1. K3AlO3 (C2/m): r2SCAN frequency of the highest polar LO mode 810 cm⁻¹
2. monoclinic Ba2Co2ClF7 (P21/m, No. 11): r2SCAN+U and HSE06 frequency of the highest polar LO mode 511 cm⁻¹
3. rhombohedral Na2Mn3Cl8 (R-3m, No. 166): r2SCAN+U and HSE06 frequency of the highest polar LO mode 285 cm⁻¹
4. tetragonal AgMg2InSe4 (I-42m, No. 121): r2SCAN and r2SCAN+rVV10 frequency of the highest polar LO mode 317 cm⁻¹
5. cubic ordered Ga0.875Al0.125As (F-43m, No. 216): r2SCAN frequency of the highest polar LO mode 366 cm⁻¹
6. hexagonal LaTeF (P63/mmc, No. 194): r2SCAN frequency of the highest polar LO mode 305 cm⁻¹
7. cubic Zn4B6O13 (I-43m, No. 217): r2SCAN frequency of the highest polar LO mode 1180 cm⁻¹
8. parawollastonite (CaSiO3) (P21/c, No. 14): r2SCAN frequency of the highest polar LO mode 1135 cm⁻¹
9. monoclinic Ca3Mo2O7 (Cc, No. 9): r2SCAN+U and HSE06 frequency of the highest polar LO mode 742 cm⁻¹
10. monoclinic SrFeF5 (P21/c, No. 14): r2SCAN+U and HSE06 frequency of the highest polar LO mode 607 cm⁻¹
11. MnScAlS4 (Imma): r2SCAN and PBEsol+U frequency of the highest polar LO mode 460 cm⁻¹
12. tetragonal ordered CuIn0.5Al0.5Te2 (I-4, No. 82): r2SCAN and r2SCAN+rVV10 frequency of the highest polar LO mode 313 cm⁻¹
13. tetragonal Cu2BeSiS4 (I-42m, No. 121): r2SCAN frequency of the highest polar LO mode 605 cm⁻¹
14. orthorhombic YCoO3 (Pnma, No. 62): r2SCAN+U frequency of the highest polar LO mode 693 cm⁻¹
15. triclinic In2O(PO4) (P-1, No. 2): r2SCAN frequency of the highest polar LO mode 1128 cm⁻¹
16. monoclinic SrCoSbO5 (C2/c, No. 15): r2SCAN+U and HSE06 frequency of the highest polar LO mode 819 cm⁻¹
17. monoclinic ZnFeVO4 (C2/m, No. 12): r2SCAN+U and HSE06 frequency of the highest polar LO mode 677 cm⁻¹
18. monoclinic Ag3SnF7 (Cm, No. 8): r2SCAN frequency of the highest polar LO mode 571 cm⁻¹
19. wurtz-stannite Ag2CdGeS4: r2SCAN frequency of the highest polar LO mode 402 cm⁻¹
20. rhombohedral Y3InO6 (R-3, No. 148): r2SCAN frequency of the highest polar LO mode 628 cm⁻¹
21. Pr3WO6Cl3 (P63/m): r2SCAN frequency of the highest polar LO mode 667 cm⁻¹
22. triclinic FeV(PO4)2F2 (P-1, No. 2): r2SCAN+U and HSE06 frequency of the highest polar LO mode 1241 cm⁻¹
23. Pb4Cu(SO4)2(OH)6 (P-1): r2SCAN and HSE06 frequency of the highest polar LO mode 3727 cm⁻¹
24. monoclinic Na4MgGe2Se6 (C2, No. 5): r2SCAN frequency of the highest polar LO mode 323 cm⁻¹
25. beta-SrCN2: r2SCAN frequency of the highest polar LO mode 2187 cm⁻¹
26. triclinic C12H18 (P-1, No. 2): r2SCAN and r2SCAN+rVV10 frequency of the highest polar LO mode 3124 cm⁻¹
27. monoclinic Li2TaO3 (C2/m, No. 12): r2SCAN frequency of the highest polar LO mode 739 cm⁻¹
28. hannebachite (Ca2(SO3)2·H2O): r2SCAN frequency of the highest polar LO mode 3441 cm⁻¹
29. orthorhombic Bi2MoO6 (Pca21, No. 29): r2SCAN frequency of the highest polar LO mode 947 cm⁻¹
30. orthorhombic Er2Cu2O5 (Pna21, No. 33): r2SCAN and HSE06 frequency of the highest polar LO mode 647 cm⁻¹
31. BaLa2ZnO5 (I4/mcm): r2SCAN frequency of the highest polar LO mode 626 cm⁻¹
32. PdS2O7 (P21/c): r2SCAN and HSE06 frequency of the highest polar LO mode 1330 cm⁻¹